Computed values

Q: What does r2SCAN give for Ba$_2$LaSc$_4$In$_3$O$_2$ in I4/mmm?
A: The surface energy of the lowest termination of the easiest face is 0.25 J/m² and the work function of the lowest termination of the easiest face is 1.72 eV.

Task: estimate the r2SCAN result for W$_2$Co$_3$Si in P6$_3$/mmc (element: Si).
Answer: surface energy of the lowest termination of the easiest face 2.54 J/m²

Q: What does r2SCAN give for Sc5O2N3 in Immm?
A: The surface energy of the lowest termination of the easiest face is 1.38 J/m².

Task: estimate the r2SCAN result for Ba$_2$Sc$_4$Os$_2$SnGe in Pmma.
Answer: surface energy of the lowest termination of the easiest face 0.24 J/m² and work function of the lowest termination of the easiest face 1.69 eV